crystal & system & theory & Wiberg bond index (WBI) for Bi–N(ligand ring) & Bi–hydroxido Wiberg BO & lowest Wiberg index between bismuth and an aqua ligand & maximum Bi–OH₂ Wiberg bond index \\
\hline
Bi(C3H4N2)(OH)(H2O)5²⁺ (aq) & distorted pentagonal bipyramidal, singlet, ligand bound by 1 ring N, protonated at ring N; ligand, in any protonation state: imidazole & ωB97M-V/SMD//B3LYP-D4 with no outer waters & 0.42 & 0.69 & 0.10 & 0.23 \\